Calculated properties

Zn2Ag3Ca2 (C2/m, monoclinic) was studied in r2SCAN, where its CIELAB lightness L* equals 86, its a* coordinate in CIELAB color space equals 2, its CIELAB b* (+ yellow, − blue) equals 5 and its CIELAB chroma C* equals 6.
Within r2SCAN, SnPd3Sb (Cm, monoclinic) is found to have a CIELAB lightness L* of 79, an a* coordinate in CIELAB color space of 2, a CIELAB b* (+ yellow, − blue) of 3 and a CIELAB chroma C* of 3.
IrMg2Sc3 (Cmmm, orthorhombic) was studied in r2SCAN, where its CIELAB lightness L* equals 79, its a* coordinate in CIELAB color space equals -1, its CIELAB b* (+ yellow, − blue) equals 9 and its CIELAB chroma C* equals 9.
Within r2SCAN, ZnAu2Ag6 (C2/m, monoclinic) is found to have a CIELAB lightness L* of 93, an a* coordinate in CIELAB color space of 1, a CIELAB b* (+ yellow, − blue) of 10 and a CIELAB chroma C* of 10.
La3Sb2As (Immm, orthorhombic) was studied in r2SCAN+rVV10, where its CIELAB lightness L* equals 66, its a* coordinate in CIELAB color space equals 0.00, its CIELAB b* (+ yellow, − blue) equals -2 and its CIELAB chroma C* equals 2.
DyNiGe3 (Cmmm) was studied in r2SCAN, where its CIELAB lightness L* equals 79, its a* coordinate in CIELAB color space equals 0.00, its CIELAB b* (+ yellow, − blue) equals 4 and its CIELAB chroma C* equals 4.
SnInCu2 (Pmm2, orthorhombic) was studied in r2SCAN, where its CIELAB lightness L* equals 90, its a* coordinate in CIELAB color space equals -2, its CIELAB b* (+ yellow, − blue) equals 1 and its CIELAB chroma C* equals 2.
Within r2SCAN, Ag3Sn (Pmm2) is found to have a CIELAB lightness L* of 89, an a* coordinate in CIELAB color space of -1, a CIELAB b* (+ yellow, − blue) of 5 and a CIELAB chroma C* of 5.
Within r2SCAN, Y3ScPd2 (Immm) is found to have a CIELAB lightness L* of 75, an a* coordinate in CIELAB color space of 5, a CIELAB b* (+ yellow, − blue) of 9 and a CIELAB chroma C* of 10.
Within r2SCAN, Sn4Pt3PdCa2 (P-4m2, tetragonal) is found to have a CIELAB lightness L* of 83, an a* coordinate in CIELAB color space of -1, a CIELAB b* (+ yellow, − blue) of 14 and a CIELAB chroma C* of 14.
Within r2SCAN, CoInAs (Pmn21) is found to have a CIELAB lightness L* of 78, an a* coordinate in CIELAB color space of 1, a CIELAB b* (+ yellow, − blue) of 0.00 and a CIELAB chroma C* of 1.
ScPt9Al2 (P4/mmm) was studied in r2SCAN, where its CIELAB lightness L* equals 82, its a* coordinate in CIELAB color space equals -2, its CIELAB b* (+ yellow, − blue) equals -3 and its CIELAB chroma C* equals 4.
Within r2SCAN, Pt8Al (I4/mmm) is found to have a CIELAB lightness L* of 86, an a* coordinate in CIELAB color space of -1, a CIELAB b* (+ yellow, − blue) of 5 and a CIELAB chroma C* of 5.
Within r2SCAN, W3Mo (P2/m) is found to have a CIELAB lightness L* of 80, an a* coordinate in CIELAB color space of -1, a CIELAB b* (+ yellow, − blue) of 3 and a CIELAB chroma C* of 3.
Within r2SCAN, IrNi8 (I4/mmm, tetragonal) is found to have a CIELAB lightness L* of 86, an a* coordinate in CIELAB color space of 2, a CIELAB b* (+ yellow, − blue) of -1 and a CIELAB chroma C* of 2.
Ag3SrAs2 (C2/m, monoclinic) was studied in r2SCAN, where its CIELAB lightness L* equals 70, its a* coordinate in CIELAB color space equals 1, its CIELAB b* (+ yellow, − blue) equals -3 and its CIELAB chroma C* equals 3.
Pd3Pt3Cu2 (Pmmm) was studied in r2SCAN, where its CIELAB lightness L* equals 87, its a* coordinate in CIELAB color space equals 1, its CIELAB b* (+ yellow, − blue) equals 2 and its CIELAB chroma C* equals 2.
BaRhPt2In4 (R-3m) was studied in r2SCAN, where its CIELAB lightness L* equals 76, its a* coordinate in CIELAB color space equals 3, its CIELAB b* (+ yellow, − blue) equals 13 and its CIELAB chroma C* equals 13.
Within r2SCAN, Mn2HoSi2 (I4/mmm, tetragonal) is found to have a CIELAB lightness L* of 74, an a* coordinate in CIELAB color space of 3, a CIELAB b* (+ yellow, − blue) of 0.00 and a CIELAB chroma C* of 3.
Within r2SCAN, BiSr2PoO6 (P21/c, monoclinic) is found to have a CIELAB lightness L* of 44, an a* coordinate in CIELAB color space of -5, a CIELAB b* (+ yellow, − blue) of -5 and a CIELAB chroma C* of 7.
LaVSn3 (P63/mmc) was studied in r2SCAN, where its CIELAB lightness L* equals 81, its a* coordinate in CIELAB color space equals -4, its CIELAB b* (+ yellow, − blue) equals 3 and its CIELAB chroma C* equals 5.
Zn5Ir2Ca5 (C2/m, monoclinic) was studied in r2SCAN, where its CIELAB lightness L* equals 77, its a* coordinate in CIELAB color space equals 0.00, its CIELAB b* (+ yellow, − blue) equals 3 and its CIELAB chroma C* equals 3.
Within r2SCAN, Al3La4O10 (I4/mmm, tetragonal) is found to have a CIELAB lightness L* of 39, an a* coordinate in CIELAB color space of 1, a CIELAB b* (+ yellow, − blue) of -5 and a CIELAB chroma C* of 6.
ReDy2C2 (Pnma, orthorhombic) was studied in r2SCAN, where its CIELAB lightness L* equals 70, its a* coordinate in CIELAB color space equals 2, its CIELAB b* (+ yellow, − blue) equals -1 and its CIELAB chroma C* equals 2.
Within r2SCAN, Al2AuNi3Zr2 (P3m1, trigonal) is found to have a CIELAB lightness L* of 74, an a* coordinate in CIELAB color space of -3, a CIELAB b* (+ yellow, − blue) of -3 and a CIELAB chroma C* of 4.
Within r2SCAN, GaIn6 (C2/m, monoclinic) is found to have a CIELAB lightness L* of 94, an a* coordinate in CIELAB color space of 0.00, a CIELAB b* (+ yellow, − blue) of -1 and a CIELAB chroma C* of 1.
CrFe4Pd (F-43m) was studied in r2SCAN, where its CIELAB lightness L* equals 79, its a* coordinate in CIELAB color space equals 3, its CIELAB b* (+ yellow, − blue) equals -3 and its CIELAB chroma C* equals 4.
Within r2SCAN, Zr3Ga (Pm-3n) is found to have a CIELAB lightness L* of 82, an a* coordinate in CIELAB color space of 3, a CIELAB b* (+ yellow, − blue) of 0.00 and a CIELAB chroma C* of 3.
Ag2Cu4Y3 (C2/m, monoclinic) was studied in r2SCAN, where its CIELAB lightness L* equals 85, its a* coordinate in CIELAB color space equals -1, its CIELAB b* (+ yellow, − blue) equals 24 and its CIELAB chroma C* equals 24.
Within r2SCAN, HfMo2Al2 (P4/mbm) is found to have a CIELAB lightness L* of 75, an a* coordinate in CIELAB color space of -1, a CIELAB b* (+ yellow, − blue) of -3 and a CIELAB chroma C* of 3.
Cu4YP3 (P4/mmm, tetragonal) was studied in r2SCAN, where its CIELAB lightness L* equals 74, its a* coordinate in CIELAB color space equals -2, its CIELAB b* (+ yellow, − blue) equals 0.00 and its CIELAB chroma C* equals 2.
Within r2SCAN, SnAg2 (I4/mmm, tetragonal) is found to have a CIELAB lightness L* of 83, an a* coordinate in CIELAB color space of -1, a CIELAB b* (+ yellow, − blue) of -3 and a CIELAB chroma C* of 3.